Simulation summary

crystal & system & functional & remark & result \\
\hline
polar orthorhombic (Pca21) HfO2 with Ca on 3.12% of the cation sites and compensating vacancies on 1.56% of the O sites & (001) film at +2% biaxial strain, one quasi-random Hf31CaO63 cell, uniform polarization reversal with oxygen crossing the cation planes, through Pbcm & r²SCAN+rVV10 & - & mean anion–cation relative displacement 0.722 angstrom; effective anion charge averaged over the switching path -2.08 e \\
a-InGaZnO (In:Ga:Zn = 1:3:6) & O atom (bonded to 2 In and 1 Zn; 3.17 Å from the defect) at an O vacancy (charge +2; the missing O was bonded to 1 Ga and 3 Zn; nearest metals Zn at 2.2 Å, Ga at 2.5 Å, Zn at 2.6 Å, Zn at 2.7 Å and Zn at 3.4 Å) & r2SCAN meta-GGA & not checked against measurements; a learned potential made the glass; without the cell's charged background, about 0.2 eV higher per unit of positive charge; with the core hole its sign may differ & initial-state O 1s binding energy relative to the average for oxygen in the defect-free film 0.22 eV; defect-induced initial-state shift in the O 1s binding energy of the same atom 0.43 eV \\
Hf(NEtMe)4 adsorbed on hydroxylated bixbyite Y2O3(111), with 3.1 bridging OH per nm² & intact molecule, surface coverage 0.52 nm^-2 & rev-vdW-DF2//r²SCAN+rVV10 & not checked against measurements; at best metastable, as a reacted form is lower in r2SCAN+rVV10; a bond of the surface opens & E$_{ads}$ (negative for stable adsorption) -1.65 eV \\
Y- and Mo-codoped o-ZrO$_2$ (Pca2₁), Y at 12.5% and Mo at 6.25% of the cation sublattice & zero pressure, one Zr$_{26}$Y$_4$Mo$_2$O$_{64}$ SQS & DFT (PBEsol) & not checked against measurements & average high-frequency dielectric constant ε$_∞$ 5.59 \\